Computed values

r²SCAN+rVV10 run on α-cristobalite SiO2(101) with 4.9 single silanols per nm², etch step (*CH2)2(*O)SiF + CH3F(g) → (*CH2)(*O)SiF2 + *CH2(CH3) (CH3F breaking the Si-C back bond; CH2 in place of two of the site's O neighbours), 1.63 nm² cell finished: ZPE correction to E_a (from the adsorbed state) = -0.10 eV, zero-point energy correction to the transition-state energy, relative to the separated reactants = -0.07 eV, ZPE correction to E_ads before reaction = 0.03 eV, zero-point energy correction to the reaction energy, from separated reactants to product = 0.16 eV
DFT-HSE06 run on tetragonal zirconium oxide ZrO2 (space group P42/nmc), magnesium at the zirconium position (remark: the host's gap may be too narrow) finished: charge-state transition level (2+/0) referenced to the VBM = 1.03 eV, charge-state transition level (2+/0) under the CBM = 4.71 eV, charge-state transition level (0/2−) referenced to the VBM = 1.68 eV, charge-state transition level (0/2−) under the CBM = 4.05 eV
r²SCAN+rVV10//rev-vdW-DF2 run on AlF/Al3Ti(110) (Al-terminated) (remark: the same calculation in rev-vdW-DF2 missed its lab check on binding energies) finished: harmonic free energy of adsorption at 10 Pa and 200 °C = -1.19 eV, harmonic free energy of adsorption at 10 Pa and 300 °C = -0.97 eV, harmonic free energy of adsorption at 10 Pa and 400 °C = -0.74 eV
one-shot HSE06 on r²SCAN+rVV10 orbitals and geometries run on substrate-free HfO2 film 6 cation layers thick, cut parallel to the (001) plane of the antipolar Pbca crystal, indexed on a 10.0 × 5.2 × 5.0 Å cell, at -1.5% biaxial strain, bare (remark: not checked against measurements; the k-mesh can miss a band edge) finished: average ionization potential of the two surfaces = 7.79 eV, electron affinity χ (two-surface average) = 2.51 eV, theoretical E_g (counting any surface states) = 5.28 eV
DFT-r2SCAN run on amorphous InGaZnO4 with a low mass density of 5.53 g cm⁻³, Ga atom (bonded to 4 O; 2.57 Å from the defect) at an O vacancy holding one H (charge -1; as H on metal; the missing O was bonded to 1 In and 2 Ga; nearest metals Ga at 1.6 Å, In at 2.3 Å, Ga at 2.6 Å, Zn at 3.5 Å and Ga at 3.5 Å) (remark: such values missed their lab check; a learned potential made the glass; metals trap two of the electrons, and in HSE06 such forms are almost never as stable as charge +1; includes a lasting rearrangement of the glass; the sign means little, as η is near 1) finished: nuclear quadrupole coupling constant C_Q of ⁷¹Ga = -17.1 MHz, quadrupolar asymmetry parameter η_Q = 0.98
rev-vdW-DF2 run on reaction Al(CH3CH(CH2)CH3)(EtCp)* → Al(EtCp)* + CH3CH(CH2)CH3* on Al/Ni-terminated NiAl(110) finished: Al-C bond length in the transition state (breaking bond) = 2.73 Å, magnitude of the imaginary vibrational wavenumber at the saddle point, slab kept rigid = 78 cm-1, net QTAIM charge on the adsorbate in the transition state = 0.06 e, zero-point vibrational energy correction to the forward reaction barrier = 0.00 eV
r²SCAN+rVV10//rev-vdW-DF2 run on c-[CH2CH2CH2CH2CH2] adsorbed on NiSi2(111) with Si termination (remark: the same calculation in rev-vdW-DF2 missed its lab check on binding energies) finished: harmonic free energy of adsorption at 10 Pa and 200 °C = 0.74 eV, harmonic free energy of adsorption at 10 Pa and 300 °C = 0.97 eV, harmonic free energy of adsorption at 10 Pa and 400 °C = 1.20 eV
HSE06 on r²SCAN geometries run on amorphous 1:2:1 indium-gallium-zinc oxide, Ga atom (bonded to 4 O; 2.69 Å from the defect) at interstitial H (charge +1; as a hydroxyl; nearest metals Ga at 2.4 Å, Ga at 2.4 Å, Zn at 2.4 Å, Ga at 2.7 Å and Zn at 2.9 Å) (remark: such values missed their lab check; a learned potential made the glass) finished: nuclear quadrupole coupling constant C_Q of ⁷¹Ga = -7.1 MHz
PBE0-D3(BJ)//ωB97X-D3(BJ) run on bimolecular gas-phase exchange TiF4 + Al(CH3)3 → Ti(CH3)F3 + Al(CH3)2F (remark: not checked against measurements) finished: 298 K enthalpy of the transition structure for elementary step 2 of 2 on the singlet PES relative to infinitely separated reactants = -37.4 kJ/mol
RPBE//r²SCAN+rVV10 run on bare TiN(100) surface, reaction SiMe2(NMe2)2 → SiMe2(NMe2)* + NMe2* (SiMe2(NMe2)2 = bis(dimethylamino)dimethylsilane), 1.16 nm² cell (remark: r2SCAN+rVV10 missed its lab check on barriers) finished: activation barrier from the adsorbed state = 1.25 eV, E_TS − E(separated reactants) = 2.15 eV
HSE06+D3(BJ)//r²SCAN+rVV10 run on a 2-atom Ru cluster on Si(111), with one CH3 on each top Si atom, lowest form found, unreacted with the surface (remark: the same calculation in r2SCAN+rVV10 missed its lab check; may include a change of the surface itself; an atom lies within the surface; includes the cost of raising sunken adatoms to the surface; a much lower form may have been missed; rests on an intact structure that is metastable against reacting with the surface) finished: cluster binding energy per atom vs. separated adatoms on the surface (positive = bound) = -3.17 eV, dissociation energy for loss of one atom as an isolated adatom = -6.34 eV
r²SCAN+rVV10//rev-vdW-DF2 run on SiO* → O* + Si* on Mo(110) (remark: not checked against measurements) finished: reaction energy for separately adsorbed reactants and products = -1.07 eV